{"compound": "Bi2RuFeO6", "space_group": "P4/mmm", "system": "at 10 GPa", "method": "DFT (PBEsol)", "atomic volume [Å³/atom]": 11.3}
{"compound": "ScV2B6", "space_group": "P6/mmm", "system": "P6/mmm order with 42% unlike pairs", "method": "OFR2", "atomic volume [Å³/atom]": 8.4}
{"compound": "PtMn8", "space_group": "I4/mmm", "method": "r2SCAN meta-GGA", "theoretical density [g/cc]": 10.62, "mean nearest-neighbor separation [angstrom]": 2.387, "unit-cell parameter a [angstrom]": 7.520, "cell length c [angstrom]": 3.510, "mean distance d_avg of the 12 nearest atoms from the Mn site [angstrom]": 2.491}
{"compound": "PbCl2-type SnCl2", "system": "initially P21/c", "method": "SevenNet-l3i5 (machine-learned potential)", "remark": "doubtful: it includes the strain energy of another functional's geometry", "structural energy difference relative to the Pnma form [meV/atom]": 0.08}
{"compound": "Sn6H12N3OP", "space_group": "R3m", "method": "MACE-MPA-0+D3(BJ) (machine-learned potential)", "Hill shear modulus [GPa]": 5.58, "Young's modulus (Voigt–Reuss–Hill average) [GPa]": 14.74, "C11 [GPa]": 23.98, "C12 [GPa]": 10.90, "C13 [GPa]": 8.35, "C33 [GPa]": 20.67}
{"compound": "MgLa2NiIn", "space_group": "P4/mmm", "system": "[110]–[001] shear strain: +1.5%", "method": "DFT (PBEsol)", "D(E) averaged from about 0.2 eV below to about 0.2 eV above E_F [states/eV per atom]": 0.835, "E(ε) − E(0) [meV/atom]": 0.421, "shear stress [GPa]": 0.332}
{"compound": "LaPS", "space_group": "Pnma", "system": "+3% [100] uniaxial strain", "method": "r2SCAN meta-GGA", "theoretical VBM–CBM gap [eV]": 0.48}
{"compound": "CuAl2O4", "space_group": "Fd-3m", "system": "-1% uniaxial strain along [111]", "method": "PBEsol+DMFT", "max. long-lived d moment (PM state) [μB]": 0.946, "highest instantaneous on-site magnetic moment of the d electrons [μB]": 0.975}